Computed values

DFT-r2SCAN predicts that Pa$_{15}$WN$_{16}$ [Im-3m] has a calculated VBM–CBM gap of 0.00 eV.
DD-RSH-CAM with spin-orbit coupling gives corundum-type Rh$_2$O$_3$ a calculated VBM–CBM gap of 2.59 eV. In the lab, it shows a band gap of 1.4 eV (I).
DFT-HSE06 predicts that Ge4Sb2Te7 [R-3m] has a calculated VBM–CBM gap of 0.63 eV.
DD-r²SCANH with spin-orbit coupling gives chalcopyrite ZnSnP$_2$ [I-42d] a calculated VBM–CBM gap of 1.70 eV. As measured, it has a band gap of 1.45 eV (chalcopyrite).